ordered Mg0.5Zn0.5SeO3 (P21/c, #14)
functional: r2SCAN meta-GGA
magnetic moment: 0.00 μB/atom

CaLaNSe (R3m, #160)
functional: r2SCAN meta-GGA
magnetic moment: 0.00 μB/atom

L12 Cu3Al (Pm-3m, #221)
functional: r2SCAN meta-GGA
magnetic moment: 0.00 μB/atom

cobalt copper silicide (CoCuSi2) (Fm-3m, #225)
functional: r²SCAN+rVV10
magnetic moment: 0.00 μB/atom

tungsten arsenide (WAs2) (C2/m, #12)
functional: r²SCAN+rVV10
magnetic moment: 0.00 μB/atom

AlBrCl (C2/m)
functional: r²SCAN+rVV10
magnetic moment: 0.00 μB/atom

lithium gold fluoride (LiAuF4) (Ibam, #72)
functional: r²SCAN+rVV10
magnetic moment: 0.00 μB/atom

calcium gallium nitride (CaGaN) (P4/nmm, #129)
functional: r²SCAN+rVV10
magnetic moment: 0.00 μB/atom

Zn2GeSiAs4 (I-4)
functional: r²SCAN+rVV10
magnetic moment: 0.00 μB/atom

barium zinc beryllium oxide (BaZnBe2O4) (P-62c, #190)
functional: r2SCAN meta-GGA
magnetic moment: 0.00 μB/atom

ZnSnGeO5 (C2/c, #15)
functional: HSE06 hybrid DFT
magnetic moment: 0.00 μB/atom

NaMgBN2 (P4/nmm, #129)
functional: r2SCAN meta-GGA
magnetic moment: 0.00 μB/atom

Ba4GeTe2 (Cmcm, #63)
functional: r2SCAN meta-GGA
magnetic moment: 0.00 μB/atom

barium technetium ruthenium boride (BaTcRuB2) (I-4m2, #119)
functional: r2SCAN meta-GGA
magnetic moment: 0.00 μB/atom

Nd4TaNb3O16 (P2)
functional: r2SCAN meta-GGA
remark: 4f moments left out
magnetic moment: 0.00 μB/atom

potassium sodium oxide (K4Na2O) (I4/mmm, #139)
functional: r²SCAN+rVV10
magnetic moment: 0.00 μB/atom

LiMgRhAl intermetallic (F-43m, #216)
functional: r2SCAN meta-GGA
magnetic moment: 0.00 μB/atom

TlGeBr3 (R3c)
functional: r2SCAN meta-GGA
magnetic moment: 0.00 μB/atom

bismuth zirconium fluoride (BiZr3F15) (R3m, #160)
functional: r2SCAN meta-GGA
magnetic moment: 0.00 μB/atom

Na11Te4F3 (I-4m2, #119)
functional: r2SCAN meta-GGA
magnetic moment: 0.00 μB/atom

indium tin selenide (In4SnSe4) (Pa-3, #205)
functional: r²SCAN+rVV10
magnetic moment: 0.00 μB/atom

sodium iron selenide (NaFeSe2) (I-42d, #122)
functional: r²SCAN+rVV10
magnetic moment: 0.00 μB/atom

BaAuSnBi (Cmcm)
functional: r2SCAN meta-GGA
magnetic moment: 0.00 μB/atom

HfReSi (P-62m)
functional: r2SCAN meta-GGA
magnetic moment: 0.00 μB/atom

zinc hafnium nitride (ZnHfN2) (P3m1, #156)
functional: DFT (PBE)
magnetic moment: 0.00 μB/atom

Ni3In2Ga (P6/mmm)
functional: r²SCAN+rVV10
magnetic moment: 0.00 μB/atom

YSnSbO6 (P321, #150)
functional: HSE06 hybrid DFT
magnetic moment: 0.00 μB/atom

cinnabar (HgS)
functional: r²SCAN+rVV10
magnetic moment: 0.00 μB/atom

CaAl2O(BO3)2 (R32, #155)
functional: r²SCAN+rVV10
magnetic moment: 0.00 μB/atom

sodium barium aluminum fluoride (NaBaAlF6) (F-43m, #216)
functional: r2SCAN meta-GGA
magnetic moment: 0.00 μB/atom

lithium manganese fluoride (Li2MnF5) (C2/m, #12)
functional: r²SCAN+U
magnetic moment: 0.00 μB/atom

aluminum tin tantalum oxide (AlSn2TaO6) (R3m, #160)
functional: HSE06 hybrid DFT
magnetic moment: 0.00 μB/atom